Simulation summary

optPBE-vdW predicts that the (10-10) surface of TiPd2In (P63/mmc) (7.6 Å film) has an average DOS within approximately ±0.2 eV of the Fermi level of 0.710 states/eV per atom. hybrid DFT (HSE06) predicts that a (11-20)-oriented Au$_3$In$_3$BiSb$_2$ surface (P3m1, #156) (9.3 Å thick film) (remark: doubtful) has an average DOS within approximately ±0.2 eV of the Fermi level of 0.293 states/eV per atom. hybrid DFT (HSE06) predicts that a (100)-oriented TiNi$_2$Cu surface (Pmmn, #59) (4.2 Å thick film) has an average DOS within approximately ±0.2 eV of the Fermi level of 0.369 states/eV per atom. DFT-PBEsol predicts that a (100)-oriented SrNi$_2$P$_2$ surface (I4/mmm, #139) (15.6 Å thick film) has an average DOS within approximately ±0.2 eV of the Fermi level of 0.640 states/eV per atom. BEEF-vdW gives the (110) surface of Hf2RuRh (Fm-3m) (4.6 Å film) (remark: doubtful) an average DOS within approximately ±0.2 eV of the Fermi level of 0.690 states/eV per atom. DFT (LDA) gives a (100)-oriented BaSrBiF$_2$ surface (I4mm, #107) (8.2 Å thick film) (remark: doubtful) an average DOS within approximately ±0.2 eV of the Fermi level of 0.343 states/eV per atom. vdW-DF3-opt1 predicts that a (110)-oriented Sc$_6$N$_5$ surface (C2/m, #12) (13.6 Å thick film) has an average DOS within approximately ±0.2 eV of the Fermi level of 0.449 states/eV per atom. N12 gives CaPt$_2$AlSi (P4/nmm, #129) an average DOS within approximately ±0.2 eV of the Fermi level of 0.571 states/eV per atom. DFT-PBEsol gives the (100) surface of CoPt2Ni4 (C2/m) (8.4 Å film) an average DOS within approximately ±0.2 eV of the Fermi level of 1.523 states/eV per atom, a spin polarization near the Fermi level of -72.93 % and a largest single-site spin moment (m$_{max}$) of 1.935 Bohr magnetons. hybrid DFT (HSE06) predicts that a thin (110)-oriented layer of La$_2$AgCu (approx. thickness 8 Å, Mg instead of the outermost Ag) has an average DOS within approximately ±0.2 eV of the Fermi level of 0.826 states/eV per atom. DFT-PBEsol predicts that a (100)-oriented SrAgAl$_2$Si surface (Imm2, #44) (4.2 Å thick film) has an average DOS within approximately ±0.2 eV of the Fermi level of 0.470 states/eV per atom. AM05 predicts that a (110)-oriented LaZnSi surface (I4$_1$md, #109) (7.5 Å thick film) has an average DOS within approximately ±0.2 eV of the Fermi level of 0.614 states/eV per atom. DFT (r2SCAN) predicts that a (100)-oriented AgIn$_8$ surface (I4/mmm, #139) (19.6 Å thick film) has an average DOS within approximately ±0.2 eV of the Fermi level of 0.385 states/eV per atom. r2SCAN+rVV10 predicts that the (100) surface of NbPt6Ni2 (C2/m) (11.0 Å film) has an average DOS within approximately ±0.2 eV of the Fermi level of 0.838 states/eV per atom. r2SCAN+rVV10 gives a two-dimensional crystal of FeNb$_2$S$_6$ (C2/m, #12) (2L) an average DOS within approximately ±0.2 eV of the Fermi level of 0.184 states/eV per atom, a spin polarization near the Fermi level of -14.30 % and a largest single-site spin moment (m$_{max}$) of 2.530 Bohr magnetons. r2SCAN+SOC gives Au$_2$AgInSb (P3m1, #156) an average DOS within approximately ±0.2 eV of the Fermi level of 0.361 states/eV per atom. hybrid DFT (HSE06) predicts that a thin (100)-oriented layer of In$_8$Se (approx. thickness 11 Å, Fe instead of the outermost In) has an average DOS within approximately ±0.2 eV of the Fermi level of 0.292 states/eV per atom, a spin polarization near the Fermi level of 4.23 % and a largest single-site spin moment (m$_{max}$) of 3.263 Bohr magnetons. DFT (LDA) gives a (001)-oriented IrPt$_8$ surface (I4/mmm, #139) (5.8 Å thick film) an average DOS within approximately ±0.2 eV of the Fermi level of 1.800 states/eV per atom. DFT (r2SCAN) predicts that the (001) surface of MgYGe (I4/mmm) (7.6 Å film) has an average DOS within approximately ±0.2 eV of the Fermi level of 0.097 states/eV per atom. SOGGA predicts that a (001)-oriented Ba$_3$Pd$_3$Cu surface (C2/m, #12) (14.9 Å thick film) has an average DOS within approximately ±0.2 eV of the Fermi level of 0.352 states/eV per atom. DFT (r2SCAN) gives the (10-10) surface of Hf3Rh2PdAl3 (P-62m) (6.2 Å film) an average DOS within approximately ±0.2 eV of the Fermi level of 0.926 states/eV per atom. hybrid DFT (HSE06) gives a (11-20)-oriented ScPdGa surface (P-6m2, #187) (6.5 Å thick film) an average DOS within approximately ±0.2 eV of the Fermi level of 0.688 states/eV per atom. DFT-PBEsol predicts that CrCo$_3$ (Pm-3m, #221) (remark: doubtful) has an average DOS within approximately ±0.2 eV of the Fermi level of 1.191 states/eV per atom, a mean Fermi speed of 2.458 10⁵ m/s, a spin polarization near the Fermi level of -35.14 % and a largest single-site spin moment (m$_{max}$) of 1.250 Bohr magnetons. DFT-PBEsol predicts that a (110)-oriented Ta$_2$NbRu$_2$Cu surface (P4mm, #99) (8.5 Å thick film) has an average DOS within approximately ±0.2 eV of the Fermi level of 0.671 states/eV per atom. DFT-PBEsol predicts that a (110)-oriented RuIrCuAl surface (P4mm, #99) (10.1 Å thick film) has an average DOS within approximately ±0.2 eV of the Fermi level of 0.815 states/eV per atom. DFT-PBEsol predicts that a (100)-oriented NbRu$_5$ surface (Cmmm, #65) (3.8 Å thick film) has an average DOS within approximately ±0.2 eV of the Fermi level of 1.612 states/eV per atom. DFT (r2SCAN) predicts that the (010) surface of Sn2Si3C4Ge (Imm2) (5.1 Å film) has an average DOS within approximately ±0.2 eV of the Fermi level of 0.431 states/eV per atom. DFT-PBEsol predicts that Ag$_2$CuSnTe$_4$ (I-42m, #121) has an average DOS within approximately ±0.2 eV of the Fermi level of 0.450 states/eV per atom, a Hill shear modulus of 12.54 GPa, a modulus of elasticity (Hill average) of 34.78 GPa, a C11 of 59.82 GPa, a C12 of 44.80 GPa and a C13 of 46.99 GPa. PBEsol+SOC gives a thin (0001)-oriented layer of RhPd (t$_{film}$ ≈ 9 Å, surface ∥ parent {0001}_hex) an average DOS within approximately ±0.2 eV of the Fermi level of 1.642 states/eV per atom. DFT-PBEsol gives a (11-20) film of LiCeCu2P2 (about 8 Å thick, with Y for the outermost Ce) an average DOS within approximately ±0.2 eV of the Fermi level of 0.786 states/eV per atom, a spin polarization near the Fermi level of 72.09 % and a largest single-site spin moment (m$_{max}$) of 0.633 Bohr magnetons. DFT (r2SCAN) predicts that a (110)-oriented Sc$_2$ZnAl surface (P4/mmm, #123) (4.7 Å thick film) has an average DOS within approximately ±0.2 eV of the Fermi level of 1.233 states/eV per atom. HISS predicts that Sc$_3$NiZn$_2$ (P4/mmm, #123) has an average DOS within approximately ±0.2 eV of the Fermi level of 0.492 states/eV per atom.